{"formula": "V2TaNbO8", "sg": "Immm", "case": "(001)-oriented surface, film 10.0 angstroms in thickness", "xc": "PBEsol", "density of states within about 0.2 eV of the Fermi energy [states/eV per atom]": 0.487, "degree of spin polarisation around E_F [%]": 91.02, "maximum spin magnetic moment on a single atom [μ_B]": 1.406}
{"formula": "W4Rh5Zn", "sg": "P4/mmm", "case": "(110) surface, 3.9 Å film", "xc": "HISS", "density of states within about 0.2 eV of the Fermi energy [states/eV per atom]": 0.662}
{"formula": "FeCo4", "sg": "I4/m", "case": "(110) surface, 8.8 Å film", "xc": "PBEsol", "density of states within about 0.2 eV of the Fermi energy [states/eV per atom]": 1.243, "degree of spin polarisation around E_F [%]": -72.75, "maximum spin magnetic moment on a single atom [μ_B]": 2.579}
{"formula": "Ti5RhPd4", "sg": "P4/mmm", "case": "(101)-oriented surface, film 8.4 angstroms in thickness", "xc": "HSE06", "density of states within about 0.2 eV of the Fermi energy [states/eV per atom]": 0.605}
{"formula": "Y2IrSi2", "sg": "C2/m", "case": "(010)-oriented surface, film 6.3 angstroms in thickness", "xc": "HSE06", "density of states within about 0.2 eV of the Fermi energy [states/eV per atom]": 0.550}
{"formula": "Au5Ag", "sg": "Cmmm", "xc": "PBEsol", "density of states within about 0.2 eV of the Fermi energy [states/eV per atom]": 0.298}
{"formula": "GeSiC2", "sg": "Ama2", "case": "(100)-oriented surface, film 13.2 angstroms in thickness", "xc": "PBEsol", "density of states within about 0.2 eV of the Fermi energy [states/eV per atom]": 0.241}
{"formula": "Ag4Zn5", "case": "slab cut parallel to the (100) plane, thickness ≈ 8 Å, indexed as {110} in the underlying cubic cell, Au substituted for the outermost Ag", "xc": "r2SCAN", "density of states within about 0.2 eV of the Fermi energy [states/eV per atom]": 0.342}